Simulation summary

Bi_Si in α-quartz silica (charge 0, spin 1/2, about C1 symmetry, nucleus: Si with 4 O at 1.60 to 1.62 Å, 4.27 Å from the atom with the most spin) was studied in HSE06 hybrid DFT (remark: the isotropic part lacks core polarization), where its isotropic ²⁹Si hyperfine parameter A_iso equals -12.2 MHz and its anisotropic HF interaction constant b for ²⁹Si (defined by A∥ = a + 2b) equals -1.37 MHz.

the reaction Hf(CH3O)(MeCp)2N* → Hf(MeCp)2N* + CH3O* on Hf/N-terminated HfN(100) was studied in rev-vdW-DF2, where its d(Hf–O) at the transition state for the bond being cleaved equals 3.37 Å, its magnitude of the TS imaginary frequency with the slab atoms held fixed equals 81 cm-1, its net QTAIM charge on the adsorbate in the transition state equals -1.47 e and its ΔZPE‡ (forward) equals -0.04 eV.